r²SCAN gives Ba2Zn3 (Immm) an absorption of a small sphere in water (400 to 700 nm) of 24 μm²/μm³ and an absorption of a small sphere in water (700 to 1350 nm) of 6.1 μm²/μm³.

r²SCAN gives Al5Ni6Zn (Cmmm) a reflectance (450 nm) of 40 %, a reflectance (550 nm) of 36 %, a reflectance (633 nm) of 42 % and a reflectance (650 nm) of 45 %.

HSE gives Pu2TeI2 (R-3m) a calculated band gap of 0.00 eV.

r²SCAN gives GaLa3Rh (C2/m) a shear modulus of 14.9 GPa, a Young's modulus of 40.3 GPa, a Poisson ratio of 0.35, a density of 6.91 g/cm³, a hydrostatic bulk modulus of 44.5 GPa and a universal anisotropy index of 1.8.

r²SCAN gives Ga3PtRh2Sc3 (P-62m) a permittivity at 633 nm (ε1) of 3.4 and a permittivity at 633 nm (ε2) of 14.

r²SCAN gives NiPTi (P2_1/m) a resistivity times mean free path along worst axis of 29.7 ×10⁻¹⁶ Ω m².

r²SCAN predicts that Ag6Al3Mg (P2_1/m) has an electrons per atom (filled shells, Ag 4d) of 9.8, a band centre from the Fermi level (filled shells, Ag 4d) of -5.72 eV, an electrons per atom (filled shells, Al 3p) of 2.6 and a band centre from the Fermi level (filled shells, Al 3p) of -3.94 eV.

HSE predicts that NaO4PrTi (P4/nmm) (remark: 4f levels left out) has a calculated band gap of 4.27 eV.

r²SCAN gives Al9BaRh2 (P6/mmm) a mean Bader basin volume (Ba) of 27.9 Å³, a mean Bader basin volume (Rh) of 39.3 Å³ and a mean Bader basin volume (Al) of 13.7 Å³.

r²SCAN gives FeMnP2Pa (I-4m2) a mean interband ε2 from 800 to 2500 nm of 17.

r²SCAN predicts that Sc3Rh4Ga (R-3m) has a bulk modulus of 163 GPa.

r²SCAN gives Ba5LaO6 (C2/m) a bulk modulus of 81 GPa.

r²SCAN gives Ti2IrAuAl2 (P-6m2) a largest spin moment within a sphere of 0.44 μB.

r2SCAN+U predicts that SnWF5 (C2/c) has a distance to the next valence band of its spin of 0.00 eV.

r²SCAN predicts that Pd13Te2 (P-1) has a mean Bader basin volume (Pd) of 15.5 Å³ and a mean Bader basin volume (Te) of 18.1 Å³.

r²SCAN gives RhPb (P6/mmm) a width of hyperbolic range of 0.69 eV and a mean interband ε2 from 800 to 2500 nm of 21.

r2SCAN+U gives CsF7Pu2 (Cmmm) a field gradient Vzz (Cs) of -7.73 ×10²¹ V/m², a field gradient's asymmetry (Cs) of 0.71, a quadrupole coupling size (Cs) of 0.641 MHz and a highest NQR line (Cs) of 0.130 MHz.

r²SCAN predicts that AgCu2Hf (Fm-3m) has a states at Fermi level with spin-orbit coupling of 0.54 per eV per atom.

r²SCAN gives BaPd(PO4)2 (R-3) an energy above hull of 2 meV/atom, a cohesive energy of 5.14 eV/atom and a density of 4.75 g/cm³.

r²SCAN predicts that ScIr2Ga (P4/mmm) has a resistivity times mean free path along worst axis of 42.3 ×10⁻¹⁶ Ω m².

r2SCAN shifted to the HSE06 gap gives GdLa3O14Zr4 (R-3m) an onset of direct absorption at 1 per μm of 5.62 eV, a calculated onset above band gap of 0.32 eV, an onset of direct absorption at 10 per μm of 6.37 eV, a direct absorption at 589 nm of 0.00 per μm and an efficiency of an ideal solar cell 0.5 μm thick by direct absorption of 0.0 %.

r2SCAN+rVV10 gives Cd3K2P4Sn (Cm) an electrons per atom (filled shells, K 3p) of 6.0, a band centre from the Fermi level (filled shells, K 3p) of -14.31 eV, an electrons per atom (filled shells, Cd 4d) of 10, a band centre from the Fermi level (filled shells, Cd 4d) of -8.67 eV, an electrons per atom (filled shells, Sn 5s) of 1.3 and a band centre from the Fermi level (filled shells, Sn 5s) of -8.36 eV.

r²SCAN gives Ga2LaRh3 (P6/mmm) an interband ε2 (3 eV) of 11 and an interband ε2 (5 eV) of 7.9.

r2SCAN+U predicts that AgCoF6Sc (P-31c) has a nearest neighbours (Sc–F) of 2.03 Å, a nearest neighbours (Co–F) of 2.05 Å and a nearest neighbours (Ag–F) of 2.46 Å.